1. NbSn3S8 [No. 10], nanosheet, 2 layers: DFT-LDA vacuum work function 5.96 eV